Computed values

bulk ZnO (P63mc) in which antimony occupies 2.78% of the zinc positions (impurity density 1.2×10²¹ cm⁻³) (periodic doping, neutral charge state, lattice vectors held at pristine r2SCAN values, 3m symmetry at the dopant, SOC off) was studied in HSE06 on r2SCAN geometries (remark: not checked against measurements; another form is close in energy, and other methods may prefer it), where its mean energy of the lowest Sb p level in the conduction band (above the valence band edge) equals 4.68 eV, its bottom of the lowest Sb p level in the conduction band (above the valence band edge) equals 4.68 eV, its top of the lowest Sb p level in the conduction band (above the valence band edge) equals 4.68 eV, its filling of the lowest Sb p level in the conduction band equals 0.0 % and its share on Sb of the lowest Sb p level in the conduction band equals 40 %.